First-principles data

| crystal | system | functional | remark | energy of the heaped or upright form less the flat-lying form [eV] |
|---|---|---|---|---|
| a 5-atom Pt cluster on bare TiN(100) | unreacted with the surface | r2SCAN+rVV10 | this method missed its lab check; a larger cell may hold a lower, longer shape | 0.01 |